Simulation summary

According to r²SCAN+D3(BJ), ordered Al₀.₅Ga₀.₅Te [Cm] has a unit-cell parameter a of 17.80 Å, a lattice parameter b of 4.093 Å, a unit cell dimension c of 10.64 Å, a density ρ of 4.711 g cm⁻³, an average nearest-neighbor distance ⟨d_NN⟩ of 2.561 Å and an angle between the a and c axes of the conventional cell of 106.2 degrees.
According to PET-MAD-S 1.6 (machine-learned potential), Al₃CuZr₃Si₂ [P6̄2m] has a volume per atom of 16.6 Å3/atom.
At the r²SCAN+D3(BJ)-ATM level, 2H-YCuO2 [P63/mmc] shows a lowest optical phonon frequency at Γ (imaginary shown as negative) of 37.15 cm^-1, an ε_∞ (isotropic average) of 4.651, a static refractive index n(0) averaged over directions of 2.157 and a n_e − n_o of -0.158.
At the r2SCAN level, ZrSi₂ (zirconium disilicide) [Cmcm] (at 9 gigapascals) (remark: without LO-TO splitting) shows an ω_max(Γ) of 487 cm^-1.
According to GFN1-xTB (tight binding), TiNbS [P4/nmm] (remark: doubtful: it relaxed to a cell whose proportions differ from the given one's by over 8%) has a volume per atom of 15.5 Å3/atom.
According to PBEsol, HfTlS₂Cl [P2₁/m] (-1.5% strain applied along the [010] axis) has a volume per atom of 25.3 Å3/atom.
According to PBEsol, ordered Mg₀.₁₂₅Hg₀.₂₅Zn₀.₆₂₅Te [P3m1] has a Debye temperature from elastic constants of 186.5 K.
According to HSE06, ordered Zn₀.₈Hg₀.₂Te [R3m] has a m_e* of 0.09 mₑ.
At the PBEsol level, Cu2CdGeSSe3 [Cm] (at 2 GPa) shows a volume per atom of 21.2 Å3/atom.
According to r²SCAN+D4, Zn₂Mg₂S₃O [Cm] has a computed energy gap of 1.93 eV.
At the r2SCAN level, Ta2W2Ru [C2/m] (remark: without LO-TO splitting) shows an ω_max(Γ) of 201 cm^-1.
According to HSE06, Pd5InAs [P4/mmm] has a N(E) within ~0.2 eV of E_F of 0.127 states/eV per atom.
According to rev-vdW-DF2, Zn₂PbCs₂Se₃S [Cm] has a hole eff. mass (directional harmonic avg.) of 1.009 mₑ.
According to PBEsol, PbSbO2Br [P21/m] has a volume per atom of 22.0 Å3/atom.
According to PBEsol+DMFT, Ti₂S₃ (titanium(III) sulfide) [C2/m] has a maximum long-time d-shell magnetic moment in the paramagnetic phase of 0.208 μ_B, a maximum instantaneous local moment of a d shell of 1.546 μ_B and an effective mass enhancement of 1.257.
At the rSCAN level, AlIn3P3Sb [Pm] shows a computed energy gap of 0.57 eV.